First-principles data

Formula & Space group & System & Functional & Smallest direct quasiparticle gap from G0W0 on top of r2SCAN [eV] & Offset of the smallest direct gap above the band gap in G0W0 starting from r2SCAN [eV] \\
\hline
WMoTe4 & P-6m2 & start: r²SCAN & G₀W₀@r2SCAN & 1.30 & 0.18 \\
KBaP (potassium barium phosphide) & F$\bar{4}$3m, cubic & start: r²SCAN & G₀W₀@r2SCAN & 2.29 & 0.31 \\